| compound | symmetry | system | functional | remark | result |
|---|---|---|---|---|---|
| cubic RhZr | #221 | constrained to the CuZr lattice | revPBE | - | DOS within ~0.2 eV of E_F 0.949 states/eV per atom; average Fermi velocity 5.485 10⁵ m/s |
| trigonal Zn4HgSnS6 | #164 | - | PBE | - | DOS within ~0.4 eV of E_F 0.139 states/eV per atom |
| GaAlN2 | Cm | -1.2% biaxial strain in the (001) plane | PBE | - | hole effective mass m_h* harmonically averaged over directions 0.574 m₀; strain energy 3.806 meV per atom; average in-plane normal stress (+ tensile, − compressive) -4.490 GPa |
| orthorhombic FePd2Pt | #47 | - | LDA | - | computed electronic band gap 0.0 eV |
| cubic ZrNbN2 | #227 | - | revTPSS | doubtful: it includes the strain energy of another functional's geometry | E_form -1.5 eV per atom |
| Cs4HFI2 | Cmmm | - | SevenNet-0 (machine-learned potential) | - | average volume per atom 47 Å³/atom |
| β-anhydrous magnesium chloride | - | - | rVV10 | - | lowest zone-center optical phonon frequency (negative if imaginary) 154.1 1/cm |
| orthorhombic TaMoSn2S8 | #25 | - | PBE+D3(BJ) | - | average volume per atom 21 Å³/atom |